Computed values

gaseous Ta(OMe)⁻, quartet, anion of: methoxotantalum by B2GP-PLYP-D3(BJ)//ωB97X-D3(BJ) (remark: the doublet is spin-contaminated, so the true gap may differ much) -> electronic energy of the doublet relative to the quartet 0.30 eV
gaseous ZrCpCl⁻, quartet, anion of: chloro(cyclopentadienyl)zirconium by r2SCAN-D4//ωB97X-D3(BJ) (remark: the doublet is spin-contaminated, so the true gap may differ much; a ground state's spin is unsure) -> electronic energy of the doublet relative to the quartet 0.18 eV
gaseous Ti(NH3)⁺, quartet, cation of: amminetitanium by r2SCAN-D4//ωB97X-D3(BJ) (remark: the doublet is spin-contaminated, so the true gap may differ much) -> electronic energy of the doublet relative to the quartet 0.75 eV
gaseous WCl2Br, name: bromodichlorotungsten by PBE0-D3(BJ)//ωB97X-D3(BJ) (remark: the doublet is spin-contaminated, so the true gap may differ much) -> electronic energy of the doublet relative to the quartet 0.58 eV
gaseous Ir(acac)⁻, quartet, anion of: (acetylacetonato)iridium by ωB97M-V//ωB97X-D3(BJ) (remark: a ground state's spin is unsure) -> electronic energy of the doublet relative to the quartet 0.14 eV
gaseous Zr(MeCp), name: (methylcyclopentadienyl)zirconium by r2SCAN-D4//ωB97X-D3(BJ) (remark: the doublet is spin-contaminated, so the true gap may differ much; a ground state's spin is unsure) -> electronic energy of the doublet relative to the quartet 0.19 eV
gaseous Rh(OH)⁺, quartet, cation of: hydroxorhodium by B2GP-PLYP-D3(BJ)//ωB97X-D3(BJ) (remark: the doublet is spin-contaminated, so the true gap may differ much; a ground state's spin is unsure) -> electronic energy of the doublet relative to the quartet 0.08 eV
gaseous RuMe2⁻, quartet, anion of: dimethylruthenium by r2SCAN-D4//ωB97X-D3(BJ) (remark: a ground state's spin is unsure) -> electronic energy of the doublet relative to the quartet -0.07 eV
gaseous MoO(acac)2⁻, quartet, anion of: bis(acetylacetonato)oxomolybdenum by r2SCAN-D4//ωB97X-D3(BJ) (remark: a ground state's spin is unsure) -> electronic energy of the doublet relative to the quartet 0.45 eV
gaseous OsBr3, name: osmium tribromide by ωB97M-V//ωB97X-D3(BJ) (remark: the doublet is spin-contaminated, so the true gap may differ much) -> electronic energy of the doublet relative to the quartet 0.56 eV
gaseous TaI⁺, quartet, cation of: tantalum monoiodide by PBE0-D3(BJ)//ωB97X-D3(BJ) (remark: the doublet is spin-contaminated, so the true gap may differ much) -> electronic energy of the doublet relative to the quartet 0.42 eV
gaseous TiH, name: titanium monohydride by r2SCAN-D4//ωB97X-D3(BJ) (remark: the doublet is spin-contaminated, so the true gap may differ much) -> electronic energy of the doublet relative to the quartet 0.59 eV
gaseous IrFCl, name: chlorofluoroiridium by PBE0-D3(BJ)//ωB97X-D3(BJ) (remark: the doublet is spin-contaminated, so the true gap may differ much) -> electronic energy of the doublet relative to the quartet 0.46 eV
gaseous MoCpBr2, name: dibromo(cyclopentadienyl)molybdenum by r2SCAN-D4//ωB97X-D3(BJ) (remark: the doublet is spin-contaminated, so the true gap may differ much) -> electronic energy of the doublet relative to the quartet 0.26 eV
gaseous Mo(OMe)4⁻, quartet, anion of: tetramethoxomolybdenum by PBE0-D3(BJ)//ωB97X-D3(BJ) (remark: a ground state's spin is unsure) -> electronic energy of the doublet relative to the quartet 0.26 eV
gaseous Ti(NH2), name: amidotitanium by PBE0-D3(BJ)//ωB97X-D3(BJ) (remark: the doublet is spin-contaminated, so the true gap may differ much) -> electronic energy of the doublet relative to the quartet 0.41 eV